{"formula": "SrGa4O7", "sg": "C2/c", "xc": "r2SCAN", "highest lattice vibrational frequency [1/cm]": 854, "highest zone-center longitudinal optical phonon frequency [1/cm]": 854, "average phonon frequency [1/cm]": 365, "Debye characteristic temperature from the first moment of the phonon spectrum [K]": 700, "maximum phonon gap [1/cm]": 63, "E_ZPE [meV per atom]": 67.8}
{"formula": "MgCdSn2As4", "sg": "I-4", "xc": "r²SCAN+rVV10", "highest lattice vibrational frequency [1/cm]": 299, "highest zone-center longitudinal optical phonon frequency [1/cm]": 299, "average phonon frequency [1/cm]": 159, "Debye characteristic temperature from the first moment of the phonon spectrum [K]": 305, "maximum phonon gap [1/cm]": 44, "E_ZPE [meV per atom]": 29.5}